Mg4Mo2N (I4/mmm) by PET-OMat-S (machine-learned potential) (remark: without LO-TO splitting) => maximum zone-center phonon frequency (no LO-TO splitting) 933 cm⁻¹